the second transition state in the aqueous cleavage of the Si-Si bond of SiH2F-SiH3 (a cluster model of silicon) by water (helped by H3PO4), 3 further explicit waters, etchant at 1 mol/L, associative path; at this point: Si-Si breaks by ωB97M-V/SMD//B3LYP-D4 (remark: the vibrations don't confirm a saddle) -> WBI of the Si–Si bond to the leaving group 0.17, q_IAO(central Si) 1.38 e, IAO charge on the leaving Si -0.21 e